Calculated properties

When a two-dimensional crystal of SnGe₅S₄Se₈ is calculated with GGA-PBEsol, the conduction band minimum below the vacuum level is 5.63 eV.
We ran r2SCAN+D3(BJ) on a two-dimensional crystal of PtOF₂ in Pca2₁, orthorhombic (number of layers: 2) and found that its conduction band minimum below the vacuum level is 8.26 eV.
When the K₂PtSb₂ (1 0 0) surface in Cmcm, orthorhombic (slab thickness = 10.3 Å) is calculated with HISS, the conduction band minimum below the vacuum level is 3.26 eV.
We ran r2SCAN+D3(BJ) on a sheet of Bi2S2Te in R-3m (1 layer) and found that its conduction band minimum below the vacuum level is 4.79 eV.
When a two-dimensional crystal of BiAsSe₃ is calculated with r2SCAN meta-GGA, the conduction band minimum below the vacuum level is 4.89 eV.
When the Sn₄GeTe₅ (1 0 0) surface in I4, tetragonal (slab thickness = 9.8 Å) is calculated with HSE06 hybrid DFT, the conduction band minimum below the vacuum level is 3.54 eV.
We ran HSE06+D3 on a two-dimensional crystal of In₃GaTe₂Se₂ in Pm, monoclinic (number of layers: 2) (remark: doubtful) and found that its conduction band minimum below the vacuum level is 4.28 eV.
We ran HSE06 hybrid DFT on the B₄PAsSb₂ (112̄0) surface in R3m, rhombohedral (slab thickness = 7.0 Å) and found that its conduction band minimum below the vacuum level is 4.43 eV.
When the Ga₃Al₂P₃Sb₂ (112̄0) surface in R3m, rhombohedral (slab thickness = 8.1 Å) is calculated with HISS+SOC (remark: doubtful: this k-mesh is coarse for a metal), the conduction band minimum below the vacuum level is 3.93 eV.
We ran HSE06 hybrid DFT on the BaZnOS (1 0 0) surface in Pca2₁, orthorhombic (slab thickness = 6.2 Å) and found that its conduction band minimum below the vacuum level is 1.50 eV.
When the (10-10) surface of SrNiO3 in P63mc (13.9 Å film) is calculated with LDA+U, the conduction band minimum below the vacuum level is 2.87 eV.
We ran HSE06 hybrid DFT on the Ca₄N₂BrI (112̄0) surface in R3̄m, rhombohedral (slab thickness = 9.3 Å) and found that its conduction band minimum below the vacuum level is 1.97 eV.